First-principles data

## Al2Gd (P6/mmm)
GGA-PBE results
calculated density: 5.44 g/cm³
decomposition energy ΔE_d (compound minus competing phases): 43 meV atom⁻¹
cohesive energy E_c: 4.00 eV atom⁻¹
density of states at the Fermi level: 0.42 per eV per atom
experiment: Al2Gd (Fd-3m): density = 5.689 g/cm³ (X-ray density)

## TcInSr2O6 (P4/m)
r2SCAN linear response results
paramagnetic Curie temperature θ_p from linear-response theory: -294 K